Mn3Pd5 (Cmmm) | r²SCAN | shortest Mn–Pd distance 2.64 Å | shortest Pd–Pd distance 2.72 Å